First-principles data

Task: estimate the r2SCAN result for Eu3Rh4Pb13 in Pm-3n, cubic (remark: metallic, and in good metals electrons carry most of the heat).
Answer: K/G 2.61, v_l 2.93 km s⁻¹, transverse wave speed c_T 1.48 km s⁻¹, mean acoustic wave velocity 1.66 km s⁻¹, characteristic Debye temperature Θ 167 K and minimum lattice contribution to the thermal conductivity 0.37 W/m·K

Task: estimate the r2SCAN result for MgGa2Al2 in C2/c, monoclinic.
Answer: Im ε_inter at ħω = 3 eV 7.6 and Im ε_inter at ħω = 5 eV 1.6

Q: What does r2SCAN give for Au2CuSi in Imm2, orthorhombic?
A: The NN Cu–Si separation is 2.34 Å and the NN Au–Cu separation is 2.55 Å.

Q: What does r2SCAN give for LaSc5In4 in P4/mmm, tetragonal?
A: The L* is 80, the a* coordinate in CIELAB color space is 0.00, the b* value is 0.00 and the C* is 0.00.